Calculated properties

[r2SCAN] AuSb2Se [C2/m]: field gradient Vzz (Au) = -5.27 ×10²¹ V/m², field gradient's asymmetry (Au) = 0.11, quadrupole coupling size (Au) = 69.7 MHz, highest NQR line (Au) = 34.9 MHz
[r2SCAN] EuPt₄In [#216]: field gradient Vzz (Pt) = -27.0 ×10²¹ V/m², field gradient's asymmetry (Pt) = 0.00
[r2SCAN] La4Ir [Cmce]: field gradient Vzz (Ir) = 6.13 ×10²¹ V/m², field gradient's asymmetry (Ir) = 0.50, quadrupole coupling size (Ir) = 121 MHz, highest NQR line (Ir) = 63.0 MHz
[r2SCAN] SrCa₂AuN [#123]: field gradient Vzz (Au) = -14.1 ×10²¹ V/m², field gradient's asymmetry (Au) = 0.00, quadrupole coupling size (Au) = 186 MHz, highest NQR line (Au) = 93.1 MHz
[r2SCAN] Ba₂AuZn₃Sn₄ [#115]: field gradient Vzz (Au) = -7.66 ×10²¹ V/m², field gradient's asymmetry (Au) = 0.00
[r2SCAN+rVV10] AuAsO2 [C2]: field gradient Vzz (Au) = -41.3 ×10²¹ V/m², field gradient's asymmetry (Au) = 0.23, quadrupole coupling size (Au) = 546 MHz, highest NQR line (Au) = 276 MHz
[r2SCAN] Hf₃CoIrCuAl₃ [#174]: field gradient Vzz (Hf) = 19.4 ×10²¹ V/m², quadrupole coupling size (Hf) = 1582 MHz, highest NQR line (Hf) = 339 MHz
[r2SCAN] Sr2Pt4AgIn3 [P-4m2]: field gradient Vzz (Ag) = 0.31 ×10²¹ V/m²